Computed values

HSE06 gives a (110)-oriented chalcopyrite GaAlAs2 surface (I-42d) (6.0 Å thick) a conduction band minimum below the vacuum level of 4.74 eV.

HSE12s gives a (11-20)-oriented trigonal CdHgS2 surface (P3m1) (6.2 Å thick) a conduction band minimum below the vacuum level of 3.91 eV.